Calculated properties

1. cubic Li<sub>2</sub>TbTl (Fm-3m), temperature: 300: scattering in proportion to the density of states in r²SCAN with spin-orbit coupling undoped Seebeck coefficient at room temperature (scattering rate proportional to the DOS) 11 uV/K
2. orthorhombic Hg<sub>3</sub>Te<sub>2</sub>S (Imm2), temperature: 300: scattering in proportion to the density of states in r²SCAN with spin-orbit coupling undoped Seebeck coefficient at room temperature (scattering rate proportional to the DOS) -168 uV/K
3. cubic Li<sub>2</sub>TbGa (Fm-3m), temperature: 300: scattering in proportion to the density of states in r²SCAN with spin-orbit coupling undoped Seebeck coefficient at room temperature (scattering rate proportional to the DOS) -18 uV/K